reaction SiI₂OC(CH₃)(CHC(CH₃)(O))* → acac* + SiI₂* on Ni/Si-terminated NiSi(010) (axes b < a < c), acac: acetylacetonate; rev-vdW-DF2 (remark: the saddle has no imaginary mode on a rigid slab; the barrier may be too low, as DFT didn't follow the whole path); O-Si separation at the saddle point for the dissociating bond 2.56 Å; transition-state net Bader charge of the adsorbate -1.70 e; zero-point energy contribution to the forward activation barrier -0.05 eV